Simulation summary

Task: estimate the PBEsol ΔSCF on r2SCAN+rVV10 geometries result for a Hf atom (in C12H30HfN3; bonded to 3 N, and to 2 O of the surface) of reacted Hf(NEt2)4 (split into C12H30HfN3 (on O) and C4H10N (on Mo)) on Mo(110), with half a layer of O in threefold hollows (2×1) (coverage 0.55 per nm²) (remark: its lab check passed, but had no case like this; its calibration, in a metal, may not carry over; other products may be lower; less sure for a transition metal in a compound).
Answer: binding energy of the Hf 4f7/2 photoemission line (zero at the Fermi level, calibrated using one measured line) 15.40 eV

Q: What does B3LYP-D4/C-PCM with 12 explicit outer waters give for the neutral complex [WO(C6H6O7)(OH)(H2O)] in water (octahedral, doublet, ligand bound by 1 alcohol OH and 2 carboxyl O, protonated at carboxyl O and coordinated alcohol O; ligand, in any protonation state: citrate)?
A: The hydrogen-bond number NHB (donor: outer waters, acceptor: solute) is 4.